{"compound": "monoclinic P21/c ZrO2 co-doped with Lu (3.12%) and Nb (3.12%) on the cation sublattice", "system": "fully relaxed, single Zr30LuNbO64 SQS", "method": "r2SCAN+rVV10", "effective CN of Lu": 6.8, "mean interatomic distance from Lu to its bonded neighbors [angstrom]": 2.223, "effective CN of Zr": 6.7, "mean interatomic distance from Zr to its bonded neighbors [angstrom]": 2.142, "effective CN of Nb": 6.4, "mean interatomic distance from Nb to its bonded neighbors [angstrom]": 2.044}
{"compound": "ZrO2 in the tetragonal P42/nmc structure with Lu replacing 6.25% of the cations, charge-balanced by vacancies on 1.56% of the O sites", "system": "coherent with the (001) plane of the polar phase at 0% biaxial strain, in its own most stable orientation, one SQS supercell (Zr30Lu2O63)", "method": "r2SCAN+rVV10", "effective CN of Lu": 7.3, "mean interatomic distance from Lu to its bonded neighbors [angstrom]": 2.282, "effective CN of Zr": 6.5, "mean interatomic distance from Zr to its bonded neighbors [angstrom]": 2.150, "effective CN of O": 3.3, "mean interatomic distance from O to its bonded neighbors [angstrom]": 2.157}
{"compound": "polar orthorhombic (Pca21) ZrO2 with Lu on 6.25% of the cation sites and Nb on 6.25% of the cation sites", "system": "stress-free, one quasi-random Zr28Lu2Nb2O64 cell", "method": "r2SCAN+rVV10", "effective CN of Lu": 6.8, "mean interatomic distance from Lu to its bonded neighbors [angstrom]": 2.229, "effective CN of Zr": 6.7, "mean interatomic distance from Zr to its bonded neighbors [angstrom]": 2.145, "effective CN of Nb": 6.4, "mean interatomic distance from Nb to its bonded neighbors [angstrom]": 2.043}